Within r2SCAN, ordered ZnSe0.8Te0.2 in No. 119 (+2% biaxial strain in the (100) plane) is found to have an energy relative to the unstrained cell of 6.897 meV/atom and a mean in-plane stress, positive in tension of 2.276 GPa.

In2AlGaS6 in No. 1 was studied in r2SCAN, where its lowest optical phonon at the zone centre (negative if imaginary) equals 55.73 cm⁻¹, its mean electronic relative permittivity equals 5.298 and its long-wavelength refractive index (mean over directions) equals 2.302.

Within r2SCAN, LaRh2B2N in I4/mmm is found to have a density of states within about 0.2 eV of the Fermi level of 0.156 states/eV per atom, a Drude plasma energy (mean over directions) of 4.296 eV, a Drude plasma energy (in the basal plane) of 4.209 eV, a Drude plasma energy (along c) of 4.466 eV, a resistivity times mean free path, ρλ (mean over directions) of 20.99 10⁻¹⁶ Ω m² and a resistivity times mean free path, ρλ (in the basal plane) of 21.96 10⁻¹⁶ Ω m².

Hf2SiB6 in No. 191 was studied in PBEsol, where its bulk modulus equals 202 GPa.

ordered Sn0.5Ge0.5 in No. 186 was studied in GFN1-xTB (tight binding), where its energy of mixing from Ge and Sn in the P63/mmc structure equals -191.6 meV/atom.

Within PBEsol, ordered InAs0.2Sb0.8 in No. 82 is found to have a lowest optical phonon at the zone centre (negative if imaginary) of 47.26 cm⁻¹.

Within PBEsol, CsKPdCl4 in No. 47 is found to have a lowest optical phonon at the zone centre (negative if imaginary) of 56.78 cm⁻¹, a mean electronic relative permittivity of 2.765 and a long-wavelength refractive index (mean over directions) of 1.663.

HfGeSe in No. 129 was studied in PBEsol (remark: without LO-TO splitting), where its highest zone-center phonon frequency equals 220 cm⁻¹.

Within r2SCAN, Ti5Al2 in No. 12 (at 3 GPa) is found to have a lowest optical phonon at the zone centre (negative if imaginary) of 166.4 cm⁻¹.

Within HISS, SbRh3 in Pm-3m is found to have a calculated band gap of 0.00 eV.

Within PET-MAD-S 1.6+D3(BJ) (machine-learned potential), Sr4Au2AsP in No. 10 (remark: without LO-TO splitting) is found to have a highest zone-center phonon frequency of 238 cm⁻¹.

In2NSb in No. 160 was studied in r2SCAN, where its formation energy equals 0.13 eV per atom.

Within mTASK, AlBN2 in No. 26 (-1% biaxial strain in the (001) plane) is found to have a calculated smallest direct gap of 6.279 eV.

Within HSE06, HfVSe2Te2 in No. 187 (on the lattice of HfMoSe2Te2) is found to have a net magnetic moment of 0.18 μB per atom.

Within HISS, PbRuTeO6 in No. 149 (+1% biaxial strain in the (0001) plane) is found to have a largest spin moment on one atom of 1.387 μB, an energy relative to the unstrained cell of 2.788 meV/atom and a mean in-plane stress, positive in tension of 3.163 GPa.

CdPbSTe in Pmm2 was studied in r2SCAN, where its volume equals 30.3 Å³ per atom.